## a single Ru adatom on Cu(100) with Al in a quarter of its top layer
transition-state theory on r2SCAN+rVV10 results
remark: not checked against measurements; the added element's arrangement is assumed
adatom hop rate per path along the easy diffusion direction at 25 °C: 0.016 s⁻¹
adatom hop rate per path along the easy diffusion direction at 100 °C: 12 s⁻¹
adatom hop rate per path along the easy diffusion direction at 250 °C: 23000 s⁻¹
adatom hop rate per path along the easy diffusion direction at 400 °C: 1.5e+06 s⁻¹